DFT results

According to PBEsol on HSE06 geometries, a substitutional Au impurity adjacent to a Cr interstitial defect in diamond cubic Si (No. 227) (charge 0, spin 3/2, about C3v symmetry, nucleus: Si with 4 Si at 2.36 Å, 6.07 Å from the atom with the most spin, mean of 6 alike) (remark: may be spin-contaminated; sensitive to the k-mesh; the isotropic part lacks core polarization) has a Si-29 contact hyperfine constant of 3.63 MHz and a ²⁹Si anisotropic HFCC A_aniso (A∥ = A_iso + 2A_aniso) of 0.66 MHz.

According to PBEsol on HSE06 geometries, a Ge atom occupying a Si lattice site adjacent to a Ge atom occupying a Si lattice site in beta-Si3N4 (charge -1, spin 1/2, about C1 symmetry, nucleus: Si with 4 N at 1.65 to 1.74 Å, 3.02 Å from the atom with the most spin) (remark: this charge is never the stable one; the isotropic part lacks core polarization) has a Si-29 contact hyperfine constant of -43.8 MHz and a ²⁹Si anisotropic HFCC A_aniso (A∥ = A_iso + 2A_aniso) of -4.30 MHz.

According to PBEsol on HSE06 geometries, an Al atom occupying a Si lattice site adjacent to a Si-on-C antisite in 4H-SiC (No. 186) (4H polytype, charge 0, spin 1/2, on the quasi-cubic site of C and the quasi-cubic site of Si, about C3v symmetry, nucleus: Si with 4 C at 1.90 Å, 3.2 Å from the atom with the most spin) (remark: the isotropic part lacks core polarization) has a Si-29 contact hyperfine constant of -23.9 MHz and a ²⁹Si anisotropic HFCC A_aniso (A∥ = A_iso + 2A_aniso) of -0.32 MHz.

At the DD-PBE0 on HSE06 geometries level, a Si-on-Hf antisite adjacent to a Si-on-Hf antisite in zircon-type HfSiO4 (charge +1, spin 1/2, about C1 symmetry, nucleus: Si with 4 O at 1.61 to 1.70 Å, 1.7 Å from the atom with the most spin) (remark: the isotropic part lacks core polarization) shows a Si-29 contact hyperfine constant of 32.9 MHz and a ²⁹Si anisotropic HFCC A_aniso (A∥ = A_iso + 2A_aniso) of -1.03 MHz.